First-principles data

With GFN1-xTB (tight binding), we obtain for ordered Si₀.₅Ge₀.₄Sn₀.₁ (space group R3m) (+1.6% biaxial strain in the (0001) plane) a volume per atom of 24.3 Å3/atom.
Calculations on ordered Zr₀.₅Hf₀.₅O₂ (space group P4̄m2) with PBE yield a crystal density of 8.074 g/cm³, an average distance from each atom to its closest neighbor of 2.076 Å, a lattice parameter a of 3.612 Å, a length of lattice vector c of 5.262 Å and an average distance from the Hf site to its 4 nearest neighbors of 2.073 Å.
With PET-OMat-S (machine-learned potential), we obtain for Nb₂Zr₄C₃N₃ (space group P3m1) a softest optical mode frequency at q = 0 (negative if unstable) of 84.84 cm-1.
Calculations on NiAgSi4 (space group P4/mmm) (at 6 GPa) with MACE-MPA-0 (machine-learned potential) yield a volume per atom of 15.0 Å3/atom.
Calculations on alpha-pentatantalum trisilicide with PBE yield a density of states N(E) averaged over approximately EF ± 0.4 eV of 0.366 states/eV per atom.
With PBE+D3(BJ), we obtain for Hf2ZrSe6 (space group P-31m) (at 1.5 GPa) a softest optical mode frequency at q = 0 (negative if unstable) of 61.98 cm-1.
Calculations on a 2D form of ordered VSe₁.₅Te₀.₅ (+1.2% biaxial strain in its plane) with PBEsol yield a maximum local spin moment of 0.914 μ_B, an elastic strain energy of 2.453 meV per atom and an avg. in-plane σ2D (tension > 0) of 1.139 N/m.
With PBE, we obtain for tetragonal BaTiO3 (space group P4mm) a calculated electronic band gap of 1.82 eV. Measurements on it find a band gap of 3.3 eV (n-type).
Calculations on Pb₂V₂O₆F (space group P1) with PBE+U yield a maximum local spin moment of 1.030 μ_B.
With LDA, we obtain for Be₂CaAs₂ (space group P3̄m1) a shear modulus (VRH average) of 51.65 GPa, a Hill Young's modulus EH of 127.5 GPa, an elastic modulus C11 of 172.8 GPa, an elastic modulus C12 of 34.66 GPa and an elastic modulus C13 of 37.73 GPa.
With r2SCAN, we obtain for AsTe (space group P6₃/mmc) (started as wurtzite) (remark: doubtful) a density of states N(E) averaged over approximately EF ± 0.2 eV of 0.550 states/eV per atom.
Calculations on In₈RhLa₂ (space group P4/mmm) with PET-OMat-S (machine-learned potential) yield a formation energy from the elements of -0.49 eV per atom.
With LDA, we obtain for ordered InP₀.₂₅As₀.₇₅ (space group P3m1) a volume per atom of 26.6 Å3/atom.
With PBEsol, we obtain for In₆PAs₅ (space group P3m1) (+2.4% biaxial strain in the (0001) plane, other dimensions held) (remark: without LO-TO splitting) a top zone-centre optical mode of 294 cm-1.
Calculations on SiGe (space group P3m1) (+3% biaxial strain in the (11-20) plane) with r2SCAN yield a calculated direct gap Eg,dir of 0.829 eV.
Calculations on Sn2GeSi (space group C2/m) (+4.5% biaxial strain in the (100) plane) with LDA yield an elastic strain energy of 40.94 meV per atom and an avg. in-plane stress (+ = tension) of 5.124 GPa.